DFT results

We ran r2SCAN on In6GaN7 (Imm2) and found that its lattice constant a is 3.477 Å, its lattice constant b is 24.45 Å and its lattice constant c is 4.923 Å.